Al2Nb4C (No. 227); r²SCAN (remark: metallic, and in good metals electrons carry most of the heat); bulk-to-shear modulus ratio 1.93; longitudinal sound velocity vL 7.00 km/s; vt 3.88 km/s; average elastic wave velocity vm 4.32 km/s; Debye temperature (ΘD) 517 K; minimum lattice contribution to the thermal conductivity 1.3 W m⁻¹ K⁻¹
C10H8N2O4Zn (P-1); r2SCAN+rVV10; bulk-to-shear modulus ratio 2.09; longitudinal sound velocity vL 3.59 km/s; vt 1.94 km/s; average elastic wave velocity vm 2.16 km/s; Debye temperature (ΘD) 303 K; minimum lattice contribution to the thermal conductivity 0.92 W m⁻¹ K⁻¹
P2O3 (P21); r2SCAN+rVV10; bulk-to-shear modulus ratio 1.29; longitudinal sound velocity vL 4.40 km/s; vt 2.72 km/s; average elastic wave velocity vm 3.00 km/s; Debye temperature (ΘD) 370 K; minimum lattice contribution to the thermal conductivity 0.94 W m⁻¹ K⁻¹
PtMgCa2Ba (No. 123); r²SCAN (remark: metallic, and in good metals electrons carry most of the heat); bulk-to-shear modulus ratio 1.88; longitudinal sound velocity vL 3.59 km/s; vt 2.00 km/s; average elastic wave velocity vm 2.23 km/s; Debye temperature (ΘD) 205 K; minimum lattice contribution to the thermal conductivity 0.40 W m⁻¹ K⁻¹
K3GaO3 (C2/m); r²SCAN; bulk-to-shear modulus ratio 2.41; longitudinal sound velocity vL 4.66 km/s; vt 2.41 km/s; average elastic wave velocity vm 2.70 km/s; Debye temperature (ΘD) 308 K; minimum lattice contribution to the thermal conductivity 0.78 W m⁻¹ K⁻¹
neodymium sesquitelluride (No. 62); r2SCAN+rVV10; bulk-to-shear modulus ratio 1.91; longitudinal sound velocity vL 3.69 km/s; vt 2.05 km/s; average elastic wave velocity vm 2.28 km/s; Debye temperature (ΘD) 213 K; minimum lattice contribution to the thermal conductivity 0.43 W m⁻¹ K⁻¹
Ti3TlC (Pm-3m); r²SCAN (remark: metallic, and in good metals electrons carry most of the heat); bulk-to-shear modulus ratio 1.90; longitudinal sound velocity vL 5.81 km/s; vt 3.23 km/s; average elastic wave velocity vm 3.60 km/s; Debye temperature (ΘD) 432 K; minimum lattice contribution to the thermal conductivity 1.1 W m⁻¹ K⁻¹
chromium tantalate (No. 65); r2SCAN+U; bulk-to-shear modulus ratio 2.01; longitudinal sound velocity vL 7.22 km/s; vt 3.95 km/s; average elastic wave velocity vm 4.41 km/s; Debye temperature (ΘD) 592 K; minimum lattice contribution to the thermal conductivity 1.7 W m⁻¹ K⁻¹
Ca2ZnSi2 (C2/m); r²SCAN (remark: metallic, and in good metals electrons carry most of the heat); bulk-to-shear modulus ratio 1.33; longitudinal sound velocity vL 6.09 km/s; vt 3.73 km/s; average elastic wave velocity vm 4.12 km/s; Debye temperature (ΘD) 437 K; minimum lattice contribution to the thermal conductivity 0.96 W m⁻¹ K⁻¹
GaAuCu2Sc4 (No. 166); r²SCAN (remark: metallic, and in good metals electrons carry most of the heat); bulk-to-shear modulus ratio 2.28; longitudinal sound velocity vL 4.88 km/s; vt 2.57 km/s; average elastic wave velocity vm 2.87 km/s; Debye temperature (ΘD) 326 K; minimum lattice contribution to the thermal conductivity 0.81 W m⁻¹ K⁻¹
NbP2S6 (P1); r2SCAN+rVV10; bulk-to-shear modulus ratio 1.48; longitudinal sound velocity vL 3.96 km/s; vt 2.36 km/s; average elastic wave velocity vm 2.61 km/s; Debye temperature (ΘD) 277 K; minimum lattice contribution to the thermal conductivity 0.61 W m⁻¹ K⁻¹
Ba5Al2As6 (Pbam); r2SCAN+rVV10; bulk-to-shear modulus ratio 1.52; longitudinal sound velocity vL 4.00 km/s; vt 2.37 km/s; average elastic wave velocity vm 2.62 km/s; Debye temperature (ΘD) 250 K; minimum lattice contribution to the thermal conductivity 0.50 W m⁻¹ K⁻¹
Ca3TaN3 (Cmcm); r²SCAN; bulk-to-shear modulus ratio 1.79; longitudinal sound velocity vL 5.67 km/s; vt 3.21 km/s; average elastic wave velocity vm 3.57 km/s; Debye temperature (ΘD) 413 K; minimum lattice contribution to the thermal conductivity 1.0 W m⁻¹ K⁻¹
Sm5Ru2 (C2/c); r²SCAN (remark: metallic, and in good metals electrons carry most of the heat); bulk-to-shear modulus ratio 2.60; longitudinal sound velocity vL 3.25 km/s; vt 1.64 km/s; average elastic wave velocity vm 1.84 km/s; Debye temperature (ΘD) 182 K; minimum lattice contribution to the thermal conductivity 0.40 W m⁻¹ K⁻¹
MoPd6Zn (P4/mmm); r²SCAN (remark: metallic, and in good metals electrons carry most of the heat); bulk-to-shear modulus ratio 2.34; longitudinal sound velocity vL 5.17 km/s; vt 2.70 km/s; average elastic wave velocity vm 3.02 km/s; Debye temperature (ΘD) 367 K; minimum lattice contribution to the thermal conductivity 0.98 W m⁻¹ K⁻¹
GaY3Te6 (No. 36); r2SCAN+rVV10; bulk-to-shear modulus ratio 2.05; longitudinal sound velocity vL 3.63 km/s; vt 1.97 km/s; average elastic wave velocity vm 2.20 km/s; Debye temperature (ΘD) 206 K; minimum lattice contribution to the thermal conductivity 0.42 W m⁻¹ K⁻¹
InPt2Ti2 (No. 136); r²SCAN (remark: metallic, and in good metals electrons carry most of the heat); bulk-to-shear modulus ratio 3.15; longitudinal sound velocity vL 4.58 km/s; vt 2.16 km/s; average elastic wave velocity vm 2.44 km/s; Debye temperature (ΘD) 281 K; minimum lattice contribution to the thermal conductivity 0.75 W m⁻¹ K⁻¹
Pd3Mg4As (No. 166); r²SCAN (remark: metallic, and in good metals electrons carry most of the heat); bulk-to-shear modulus ratio 4.34; longitudinal sound velocity vL 4.24 km/s; vt 1.78 km/s; average elastic wave velocity vm 2.01 km/s; Debye temperature (ΘD) 235 K; minimum lattice contribution to the thermal conductivity 0.67 W m⁻¹ K⁻¹
C6H14CuN2O6 (No. 4); r2SCAN+rVV10; bulk-to-shear modulus ratio 1.95; longitudinal sound velocity vL 4.30 km/s; vt 2.37 km/s; average elastic wave velocity vm 2.64 km/s; Debye temperature (ΘD) 391 K; minimum lattice contribution to the thermal conductivity 1.2 W m⁻¹ K⁻¹
CrPb2F7 (No. 14); r2SCAN+U; bulk-to-shear modulus ratio 3.28; longitudinal sound velocity vL 2.72 km/s; vt 1.27 km/s; average elastic wave velocity vm 1.43 km/s; Debye temperature (ΘD) 174 K; minimum lattice contribution to the thermal conductivity 0.49 W m⁻¹ K⁻¹
BiSr6O8 (No. 225); r²SCAN (remark: metallic, and in good metals electrons carry most of the heat); bulk-to-shear modulus ratio 1.68; longitudinal sound velocity vL 5.37 km/s; vt 3.09 km/s; average elastic wave velocity vm 3.44 km/s; Debye temperature (ΘD) 391 K; minimum lattice contribution to the thermal conductivity 0.94 W m⁻¹ K⁻¹
SrCuC2O6 (No. 2); r²SCAN; bulk-to-shear modulus ratio 2.35; longitudinal sound velocity vL 5.04 km/s; vt 2.63 km/s; average elastic wave velocity vm 2.94 km/s; Debye temperature (ΘD) 384 K; minimum lattice contribution to the thermal conductivity 1.1 W m⁻¹ K⁻¹
AlGaMgF6 (No. 149); r²SCAN; bulk-to-shear modulus ratio 2.71; longitudinal sound velocity vL 4.69 km/s; vt 2.33 km/s; average elastic wave velocity vm 2.62 km/s; Debye temperature (ΘD) 322 K; minimum lattice contribution to the thermal conductivity 0.89 W m⁻¹ K⁻¹
Ir5RuSc6 (No. 65); r²SCAN (remark: metallic, and in good metals electrons carry most of the heat); bulk-to-shear modulus ratio 2.01; longitudinal sound velocity vL 5.13 km/s; vt 2.80 km/s; average elastic wave velocity vm 3.13 km/s; Debye temperature (ΘD) 366 K; minimum lattice contribution to the thermal conductivity 0.92 W m⁻¹ K⁻¹
CuIrYGe2 (No. 119); r²SCAN (remark: metallic, and in good metals electrons carry most of the heat); bulk-to-shear modulus ratio 3.36; longitudinal sound velocity vL 4.43 km/s; vt 2.04 km/s; average elastic wave velocity vm 2.30 km/s; Debye temperature (ΘD) 265 K; minimum lattice contribution to the thermal conductivity 0.71 W m⁻¹ K⁻¹
Ga3Mg9Ca (No. 12); r²SCAN (remark: metallic, and in good metals electrons carry most of the heat); bulk-to-shear modulus ratio 1.90; longitudinal sound velocity vL 5.20 km/s; vt 2.89 km/s; average elastic wave velocity vm 3.22 km/s; Debye temperature (ΘD) 344 K; minimum lattice contribution to the thermal conductivity 0.79 W m⁻¹ K⁻¹
SnPd5 (No. 12); r²SCAN (remark: metallic, and in good metals electrons carry most of the heat); bulk-to-shear modulus ratio 3.82; longitudinal sound velocity vL 4.51 km/s; vt 1.99 km/s; average elastic wave velocity vm 2.24 km/s; Debye temperature (ΘD) 267 K; minimum lattice contribution to the thermal conductivity 0.76 W m⁻¹ K⁻¹
Ta2Mn3S8 (No. 55); r²SCAN (remark: metallic, and in good metals electrons carry most of the heat); bulk-to-shear modulus ratio 1.23; longitudinal sound velocity vL 3.48 km/s; vt 2.17 km/s; average elastic wave velocity vm 2.39 km/s; Debye temperature (ΘD) 261 K; minimum lattice contribution to the thermal conductivity 0.58 W m⁻¹ K⁻¹
potassium diuranate (No. 14); r²SCAN; bulk-to-shear modulus ratio 1.78; longitudinal sound velocity vL 4.35 km/s; vt 2.47 km/s; average elastic wave velocity vm 2.74 km/s; Debye temperature (ΘD) 319 K; minimum lattice contribution to the thermal conductivity 0.79 W m⁻¹ K⁻¹
ZrCu (Pm-3m); r²SCAN (remark: metallic, and in good metals electrons carry most of the heat); bulk-to-shear modulus ratio 3.12; longitudinal sound velocity vL 4.92 km/s; vt 2.33 km/s; average elastic wave velocity vm 2.63 km/s; Debye temperature (ΘD) 302 K; minimum lattice contribution to the thermal conductivity 0.80 W m⁻¹ K⁻¹ [experiment: ZrCu (amorphous): transverse speed of sound = 1.98 km/s (ultrasonic velocity), Debye temperature = 231 K]
Zn2Au4La (No. 139); r²SCAN (remark: metallic, and in good metals electrons carry most of the heat); bulk-to-shear modulus ratio 4.26; longitudinal sound velocity vL 3.34 km/s; vt 1.41 km/s; average elastic wave velocity vm 1.60 km/s; Debye temperature (ΘD) 178 K; minimum lattice contribution to the thermal conductivity 0.48 W m⁻¹ K⁻¹
NiLaP2 (No. 119); r²SCAN (remark: metallic, and in good metals electrons carry most of the heat); bulk-to-shear modulus ratio 1.59; longitudinal sound velocity vL 5.96 km/s; vt 3.48 km/s; average elastic wave velocity vm 3.86 km/s; Debye temperature (ΘD) 435 K; minimum lattice contribution to the thermal conductivity 1.0 W m⁻¹ K⁻¹